According to rev-vdW-DF2, Fe_2 cluster supported on a MoSe2 monolayer (prior to any reaction with the substrate) (remark: the same calculation in r2SCAN+rVV10 missed its lab check; rests on an intact structure that is metastable against reacting with the surface; the flat form isn't level) has an E_upright/heaped − E_flat of 0.04 eV.
At the RPBE level, In_3 cluster adsorbed on Pt(111) (prior to any reaction with the substrate) (remark: the same calculation in r2SCAN+rVV10 missed its lab check) shows an E_upright/heaped − E_flat of 1.29 eV.
According to r2SCAN+rVV10, a 6-atom Bi cluster on bare β-Si3N4(0001) (unreacted with the surface) (remark: this method missed its lab check; a larger cell may hold a lower, longer shape; the surface is metastable, as it has a lower form) has an E_upright/heaped − E_flat of 1.66 eV.
At the DFT-PBEsol level, the GaN(10-10)-supported Bi_3 cluster (bare support) (prior to any reaction with the substrate) (remark: the same calculation in r2SCAN+rVV10 missed its lab check) shows an E_upright/heaped − E_flat of 1.30 eV.
According to RPBE, a 3-atom W cluster on bare IrO2(110) (unreacted with the surface) (remark: the same calculation in r2SCAN+rVV10 missed its lab check; may include a change of the surface itself; rests on an intact structure that is metastable against reacting with the surface; the thin slab distorts) has an E_upright/heaped − E_flat of 0.50 eV.
At the DFT-PBEsol level, a 3-atom Al cluster on bare RuO2(110) (unreacted with the surface) (remark: the same calculation in r2SCAN+rVV10 missed its lab check; rests on an intact structure that is metastable against reacting with the surface; the slab's magnetism may be an artefact) shows an E_upright/heaped − E_flat of 1.65 eV.
According to r2SCAN+rVV10, a 4-atom Zn cluster on TiN(111) terminated by a complete NH layer at the positions of the next N layer (prior to any reaction with the substrate) (remark: this method missed its lab check; an idealized termination) has an E_upright/heaped − E_flat of -0.71 eV.
According to HSE06+D3(BJ)//r2SCAN+rVV10, a cluster of 4 nickel atoms on a silanized, (101)-oriented α-cristobalite SiO2 substrate with 2.4 trimethylsilyloxy and 2.4 OH groups per square nanometre (prior to any reaction with the substrate) (remark: the same calculation in r2SCAN+rVV10 missed its lab check; may include a change of the surface itself; an atom lies within the surface; rests on an intact structure that is metastable against reacting with the surface; the flat form isn't level) has an E_upright/heaped − E_flat of -0.63 eV.